Computed values

Formula  Case  Functional  Remark  Result
Zn at the Σ19 (331)[1-10] symmetric tilt grain boundary in fcc Cu  one solute atom per 1.11 nm²  DFT-r2SCAN  not checked against measurements  E(solute at its most stable site on either fracture surface) − E(solute on a substitutional site in bulk Cu) -0.30 eV
Ga at the Cu/TiN coincidence phase boundary with (111) planes facing each other and Ti-terminated TiN  areal solute density 1/0.66 nm⁻², commensurate 4:3 surface cells, θ = 30°, ε(TiN) = -2.4%, -2.4%  DFT-r2SCAN  not checked against measurements; an idealized interface, with no sites tried inside the TiN; the conductor would break within itself first  solute free-surface segregation energy, TiN fracture surface vs bulk Cu substitutional site (negative if favourable) -0.03 eV